Computed values

Crystal, Symmetry, Theory, Remark, Enthalpy of formation [eV per atom]
CdZn2Te3, Cmc2_1, MACE-MPA-0 (machine-learned potential), -, -0.49
GaInNAs, P3m1, vdW-DF, doubtful: it includes the strain energy of another functional's geometry, -0.02
ReTiSe4, P-6m2, DFT-PBE, doubtful: it includes the strain energy of another functional's geometry, -0.54
LiBiZrTiO6, Cm, DFT-PBE, -, -2.49
Ta3V3N4, P4mm, vdW-DF, doubtful: it includes the strain energy of another functional's geometry, -1.02
In2GeSiO7, Cm, DFT (LDA), -, -2.20
PtPd2Ni3Si3, Amm2, DFT-PBE, -, -0.63
Ir3PtGe2Si2, Amm2, DFT-PBEsol, doubtful: it includes the strain energy of another functional's geometry, -0.37